Simulation summary

Y3Ir2PtZn3 in P-62m by r2SCAN -> ω_p 3.61 eV, Fermi-surface rms average of v_F 4.06 ×10⁵ m/s, figure of merit ρ_0λ 16.9 ×10⁻¹⁶ Ω m², lowest Drude plasma frequency 3.28 eV, maximum Drude plasma frequency 4.19 eV, best-axis ρλ 12.0 ×10⁻¹⁶ Ω m²
RbLiUCl6 in P-31c by r2SCAN+U -> magnetic moment on the uranium atom 1.89 Bohr magnetons